First-principles data

When an Ag substitutional on W in monoclinic WP2 (C2/m) (sublattice concentration 1/12) is calculated with r2SCAN, the unit-cell parameter a is 8.538 Å, the b-axis lattice constant is 3.224 Å, the c lattice constant is 7.473 Å, the doped-site bond distance d_avg, averaged over the 11 nearest neighbours is 2.806 Å and the change in average atomic volume is 1.689 %.